At the rSCAN level, LaO₈ScTa₂ in P2 (remark: doubtful) shows a reciprocal of the direction-averaged inverse hole effective mass of 5.047 m_0.
At the r²SCAN level, HfO₆Pb₂Ti in Fm3̄m shows a heat of formation of -2.70 eV atom⁻¹.
According to rev-vdW-DF2, 1T-titanium disulphide in P3̄m1 (remark: doubtful) has a minimum optical phonon frequency ω_min at the Γ point (imaginary modes negative) of 165.6 cm⁻¹.
At the PET-OMat-S (machine-learned potential) level, CGeSn₂ in P3m1 shows a single-crystal elastic constant C44 of 29.13 GPa, a Hill-averaged Poisson ratio of 0.304, a Vickers hardness H_V from an empirical formula of 4.245 GPa, a v_L (polycrystal) of 4.124 km s⁻¹, an aggregate shear-wave velocity V_S of 2.189 km s⁻¹ and an elastic Debye temperature θ_D of 256.9 K.